Simulation summary

## CuPS3 (P42/mnm)
HSE06 hybrid DFT results
energy of formation: -0.32 eV/atom

## Al2CaSe4 (I-4)
r2SCAN+rVV10 results
energy of formation: -1.35 eV/atom

## Co9PtAl5Te2 (I4mm)
r2SCAN meta-GGA results
energy of formation: -0.25 eV/atom

## Ba4Sb2O (P4/nmm)
r2SCAN meta-GGA results
energy of formation: -1.71 eV/atom

## Pd7Fe (I4/mmm)
r2SCAN meta-GGA results
energy of formation: -0.11 eV/atom

## CuGeSiP3 (Cm)
r2SCAN meta-GGA results
energy of formation: -0.20 eV/atom

## BiLaGeO6 (P312)
r2SCAN+rVV10 results
energy of formation: -2.11 eV/atom

## W3Ni4Pt2 (Cmcm)
r2SCAN meta-GGA results
energy of formation: -0.15 eV/atom

## Os5Ti4Si (P4/mmm)
GGA-PBEsol results
energy of formation: -0.65 eV/atom

## Rh4Tm3Ge13 (Pm-3n)
r2SCAN meta-GGA results
energy of formation: -0.51 eV/atom

## Ru4Si3 (Pnma)
r2SCAN meta-GGA results
energy of formation: -0.56 eV/atom

## SrGeO3 (P-1)
HSE06 hybrid DFT results
energy of formation: -2.37 eV/atom

## TaAlBa2O6 (P6_3/mmc)
r2SCAN meta-GGA results
energy of formation: -3.30 eV/atom

## NaB3C2N2 (Pm)
r2SCAN+rVV10 results
energy of formation: -0.76 eV/atom

## CsReSiN4 (P-3m1)
r2SCAN+rVV10 results
energy of formation: -0.65 eV/atom

## Cu4Ni2C (P-3m1)
r2SCAN meta-GGA results
energy of formation: 0.10 eV/atom

## Sr2BN2Br (R-3m)
r2SCAN meta-GGA results
energy of formation: -1.61 eV/atom

## Sc4Hf3Zr2C6N2HF (R-3m)
r2SCAN meta-GGA results
energy of formation: -1.44 eV/atom

## Be2LaGe2 (I4/mmm)
r2SCAN meta-GGA results
energy of formation: -0.41 eV/atom

## Ir20Y23 (P-3m1)
DFT-LDA results
energy of formation: -0.77 eV/atom

## Ga(OH)2Cl (C2/m)
r2SCAN meta-GGA results
energy of formation: -1.40 eV/atom

## NaGeON (Pna2_1)
HSE06 hybrid DFT results
energy of formation: -0.96 eV/atom

## Al17CuCa7Se32 (P1)
r2SCAN meta-GGA results
energy of formation: -1.29 eV/atom

## InLi5As2Te (I-4m2)
r2SCANh results
energy of formation: -0.90 eV/atom